[DFT-LDA] GaPdLa (P-6m2): density of states within about 0.4 eV of the Fermi level = 0.787 states/eV per atom
[DFT (PBEsol)] NiFeSr2O6 (Fm-3m), neutral point defect V_Ni, 40-site supercell (remark: doubtful): spin polarisation near the Fermi level = -18.23 %
[DFT-LDA] ordered In0.5Ga0.5S0.5Se0.5 (R3m), neutral point defect V_In (next to 1 Ga and 3 S), 32-atom supercell, referenced to the pure elements (remark: doubtful: it includes the strain energy of another functional's geometry): formation energy = 3.50 eV
[DFT (r2SCAN)] ordered Cd0.25Hg0.75S0.5Te0.5(11-20) surface (R3m), thickness t = 6.6 Å: electron affinity = 4.33 eV
[AM05] ordered CuIn0.5Al0.5O2 (Pmma), neutral point defect V_In, 32-site supercell: net spin moment of the cell = 2.997 μB, largest spin moment on one atom = 0.313 μB
[HSE06+D3] 12H-cadmium iodide (P-3m1), 2D sheet, 1-layer slab: electron affinity = 3.54 eV
[mBEEF] wolframite-type MgMoO4 (P2/c), Sn substituting for Mg, 1 in 4 (remark: doubtful: it includes the strain energy of another functional's geometry): substitution energy = 4.57 eV
[DFT (PBEsol)] ordered In0.5Al0.5As0.5Sb0.5 (Cm), neutral point defect As_In (next to 4 Sb), 32-atom supercell, referenced to the pure elements: formation energy = 0.99 eV
[hybrid DFT (HSE06)] MoReV2S8 (Pmm2), neutral point defect O_i, 24-atom supercell, referenced to the pure elements (remark: doubtful: it includes the strain energy of another functional's geometry): formation energy = 1.94 eV
[DFT (PBEsol)] Sc2ZrZn (P4/mmm): lowest optical phonon at the zone centre (negative if imaginary) = 124.1 cm⁻¹
[r2SCAN+D3(BJ)] VMo2WS8 (P3m1), point defect As_S (site 4 of 8), site fraction 1/24: lattice constant a = 3.177 Å, lattice constant c = 24.35 Å, mean distance from the doped site to its 3 nearest neighbours = 2.485 Å, change in volume per atom = -0.261 %
[r2SCAN+rVV10] BaSi4O9 (P-6c2), Li substituting for Si (6-fold site), 1 in 8: calculated widest gap near the Fermi level = 4.688 eV, calculated gap between filled and empty levels = 0.000 eV
[mBEEF] Ag5Au4(110) surface (I4/mmm), thickness t = 12.2 Å: work function = 4.79 eV
[vdW-DF2] Ruddlesden-Popper ZrBa2O4 (I4/mmm), point defect Ti_Ba, site fraction 1/10 (remark: doubtful: the moment doesn't fit the electron count, so bands are partly filled on this k-mesh): net spin moment of the cell = 1.779 μB, largest spin moment on one atom = 0.911 μB
[DFT (PBEsol)] beryllium diphosphide (C2/c), point defect Co_P (site 1 of 5), site fraction 1/48: calculated widest gap near the Fermi level = 0.633 eV, calculated gap between filled and empty levels = 0.633 eV
[hybrid DFT (HSE06)] Sn2Zn2Sr(010) surface (P21/m), thickness t = 6.8 Å (remark: doubtful): density of states within about 0.2 eV of the Fermi level = 0.355 states/eV per atom